When ordered Sn$_{0.1}$Si$_{0.4}$Ge$_{0.5}$ (No. 160) (-1.6% uniaxial strain along [0001]) is calculated with DFT (PBEsol), the average transverse strain is 0.331 %.